DFT results

Crystal, Symmetry, Method, Result
lead cadmium sulfide PbCdS2, P4/mmm, PBEsol, "elastic stiffness c33 142.5 GPa; elastic stiffness c44 21.59 GPa; polycrystalline Poisson's ratio ν (Hill average) 0.300; speed of sound (longitudinal, polycrystalline) 3.946 km s⁻¹; transverse sound velocity vt of the polycrystalline aggregate 2.110 km s⁻¹; elastic Debye temperature θD 247.6 K"
NbSiAs, P4/nmm, PBEsol, "elastic stiffness c33 338.0 GPa; elastic stiffness c44 74.72 GPa; polycrystalline Poisson's ratio ν (Hill average) 0.247; speed of sound (longitudinal, polycrystalline) 6.639 km s⁻¹; transverse sound velocity vt of the polycrystalline aggregate 3.846 km s⁻¹; elastic Debye temperature θD 505.9 K"
yttrium indium gallium oxide YInGa2O6, R3, PBEsol, "elastic stiffness c33 226.9 GPa; elastic stiffness c44 63.20 GPa; polycrystalline Poisson's ratio ν (Hill average) 0.332; speed of sound (longitudinal, polycrystalline) 6.501 km s⁻¹; transverse sound velocity vt of the polycrystalline aggregate 3.259 km s⁻¹; elastic Debye temperature θD 481.1 K"
WSSe, P-3m1, GFN1-xTB (tight binding), elastic stiffness c33 80.46 GPa; elastic stiffness c44 14.55 GPa; polycrystalline Poisson's ratio ν (Hill average) 0.233
Na2BaNCl, P4/mmm, PBEsol, elastic stiffness c33 72.48 GPa; elastic stiffness c44 16.45 GPa
wurtzite ZnTe, -, PBEsol, elastic stiffness c33 98.70 GPa; elastic stiffness c44 19.54 GPa
Ba3In2O5Cl2, I4/mmm, PBEsol, "elastic stiffness c33 88.59 GPa; elastic stiffness c44 26.20 GPa; polycrystalline Poisson's ratio ν (Hill average) 0.301; speed of sound (longitudinal, polycrystalline) 4.465 km s⁻¹; transverse sound velocity vt of the polycrystalline aggregate 2.384 km s⁻¹; elastic Debye temperature θD 299.7 K"
tungsten telluride WTe2, R3m, optB88-vdW, elastic stiffness c33 36.22 GPa; elastic stiffness c44 11.02 GPa; polycrystalline Poisson's ratio ν (Hill average) 0.237